First-principles data

According to PBE, the (110) face of IrNi$_2$Au intermetallic [Pmmm] (6.5-Å-thick slab) (remark: doubtful) has a magnetization M of 0.5 Bohr magnetons per atom.
According to LDA, the (100) face of Zr$_4$PtZn intermetallic [C2/m] (10.9-Å-thick slab) (remark: doubtful: it includes the strain energy of another functional's geometry) has a surface energy σ of 2.4 J m-2.
According to EAM (force field), the (100) surface of D023 ZrAl3 [I4/mmm] (10.0 Å film) has a surface energy σ of 1.0 J m-2.
At the PBE level, the (001) face of Al$_4$GeO$_8$ [C2/m] (22.7-Å-thick slab) shows an electron affinity of 4.5 eV.